DFT results

orthorhombic ordered NbW0.5Mo1.5 (Cmm2) by PET-OMAD-S (machine-learned potential) => wavenumber of the lowest-lying optical phonon at the Brillouin zone centre (negative if imaginary) 60.57 cm^-1
rhombohedral Al2As5B2Sb (R3m) by PBEsol => average volume per atom 20.1 Å³ per atom
monoclinic ordered Si0.5Ge0.5 (Cm) by r²SCAN => average volume per atom 21.4 Å³ per atom
CsRbCaBr4 (I4mm) by LDA => average volume per atom 36.3 Å³ per atom